First-principles data

| compound | symmetry | case | theory | remark | valence band maximum below the vacuum level [eV] |
|---|---|---|---|---|---|
| RbSm$_3$F$_{10}$ (100) | #225 | Sm-terminated, with a half layer of Rb and 4 F beneath, from the bulk band edges | r2SCAN | 4f levels left out | 7.9 |
| Sr$_4$Te$_3$Se (121) | #13 | Sr$_4$Te$_3$Se-terminated, with Sr$_4$Te$_3$Se beneath, from the bulk band edges | r2SCAN+rVV10 | - | 4.7 |
| Cu$_3$VTe$_2$Se$_2$ (010) | #35 | terminated by a half layer of Cu, with Se beneath, from the bulk band edges | r2SCAN | - | 4.4 |
| Ga$_3$AlP$_4$ (110) | #121 | GaAlP$_2$-terminated, with Ga$_2$P$_2$ beneath, from the bulk band edges | r2SCAN | - | 5.6 |
| Cs$_3$AlO$_3$ (110) | #14 | terminated by Cs (out of CsO), with O, Cs (out of CsO), O, Cs, Al and 2 O beneath, from the bulk band edges | HSE06 | - | 2.9 |
| Mg$_5$Ni$_3$O$_8$ (01$\bar{1}$2) | #166 | Mg$_2$Ni$_2$O$_4$-terminated, with Mg$_3$NiO$_4$ beneath, from the bulk band edges | HSE06 | - | 5.8 |
| rock-salt SrO | Fm-3m | (110) surface, ending in half a plane of SrO over SrO, from the bulk band edges | HSE06 | - | 4.6 |
| Rb$_3$Mn$_2$Cl$_7$ (112) | #139 | Rb-terminated, with Cl and 2 Cl beneath, from the bulk band edges | HSE06 | - | 6.6 |
| BiNbO4 | C2/c | (100) surface, ending in half a plane of Bi over O, from the bulk band edges | r2SCAN | - | 4.7 |
| SrVHTeO$_6$ (100) | #14 | SrHO-terminated, with O beneath, from the bulk band edges | HSE06 | - | 7.1 |
| Sr4Ti5Si4O22 | C2/m | (20-1) surface, ending in half a plane of Ti over 2 O, from the bulk band edges | HSE06 | - | 7.8 |
| MgZn7O8 | P3m1 | (10-10) surface, ending in Zn2O2 over Zn2O2 and Zn2O2, from the bulk band edges | HSE06 | - | 7.1 |
| Ba3Ta6Si4O26 | P-62m | (10-10) surface, ending in 2 O over Ba, from the bulk band edges | HSE06 | - | 8.5 |
| GaAl$_3$As$_4$ (110) | #215 | Al$_2$As$_2$-terminated, with GaAlAs$_2$ beneath, from the bulk band edges | r2SCAN | - | 5.5 |
| Hg$_2$Cd$_3$SeS$_4$ (100) | #119 | Hg$_2$Cd$_3$SeS$_4$-terminated, with Hg$_2$Cd$_3$SeS$_4$ beneath, from the bulk band edges | HSE06 | - | 6.2 |
| Hg$_2$GeO$_4$ (010) | #70 | terminated by 2 O, with Hg beneath, from the bulk band edges | r2SCAN | - | 7.3 |
| Zn$_3$Ta$_2$O$_8$ (11$\bar{1}$) | #15 | terminated by 2 O, with Zn and ZnTaO beneath, from the bulk band edges | r2SCAN | - | 7.9 |
| K$_2$SeBr$_6$ (100) | #128 | terminated by a half layer of Br, with a half layer of Br and K$_2$SeBr$_2$ beneath, from the bulk band edges | HSE06 | - | 7.1 |
| Bi2AlSe2BrCl4 | P-1 | (101) surface, ending in half a plane of Br over Cl, from the bulk band edges | r2SCAN+rVV10 | - | 6.8 |
| α-KHF$_2$ (112) | #140 | F-terminated, with K$_2$H$_2$F$_2$ beneath, from the bulk band edges | HSE06 | - | 9.1 |
| YCuO$_3$ (010) | #57 | YO$_2$-terminated, with Cu beneath, from the bulk band edges | r2SCAN | - | 6.2 |
| Rb$_4$P$_{21}$I (001) | #63 | terminated by a half layer of Rb, with 2 P beneath, from the bulk band edges | HSE06 | - | 4.7 |
| Cd4Te3Se | P-43m | (110) surface, ending in Cd2TeSe over Cd, from the bulk band edges | HSE06 | - | 5.8 |
| CaPtO$_3$ (001) | #63 | CaO-terminated, with O beneath, from the bulk band edges | HSE06 | - | 4.9 |
| SrAu$_2$F$_{12}$ (001) | #115 | F-terminated, with AuF$_4$ beneath, from the bulk band edges | HSE06 | - | 11.4 |
| CuCd2GaSe4 | I-42m | (110) surface, ending in CuGaSe2 over Cd2Se2, from the bulk band edges | HSE06 | - | 5.9 |
| ScIn(BO$_3$)$_2$ (10$\bar{1}$4) | #148 | terminated by a half layer of O, with a half layer of O and ScInB$_2$O$_2$ beneath, from the bulk band edges | HSE06 | - | 8.4 |
| CrTa2O6 | P42/mnm | (100) surface, ending in 3 O over CrTa2, from the bulk band edges | HSE06 | - | 5.6 |
| Ca$_3$AlN$_3$ (010) | #14 | terminated by 2 Ca, with Ca beneath, from the bulk band edges | r2SCAN | - | 3.1 |
| Mg$_3$ZnO$_4$ (210) | #215 | terminated by a half layer of Mg, with 2 O beneath, from the bulk band edges | HSE06 | - | 6.3 |
| Cu$_2$InGaTe$_2$Se$_2$ (11$\bar{1}$) | #5 | Cu-terminated, with Te beneath, from the bulk band edges | r2SCAN+rVV10 | - | 4.8 |
| Ca$_3$La$_2$Si$_4$ (100) | #14 | Si-terminated, with La beneath, from the bulk band edges | HSE06 | - | 4.5 |